Simulation summary

Er2O14STe4 (P-1, #2) was studied in DFT (r2SCAN), where its electrons per atom (filled shells, S 3p) equals 1.2, its band centre from the valence band top (filled shells, S 3p) equals -6.27 eV, its electrons per atom (filled shells, O 2p) equals 4.9 and its band centre from the valence band top (filled shells, O 2p) equals -2.62 eV.
Mn3VO6 (Cmc21) was studied in r2SCAN+U, where its hole mass (along b) equals 2.3 m_e, its hole mass (along a) equals 3.8 m_e and its hole mass (along c) equals 14 m_e.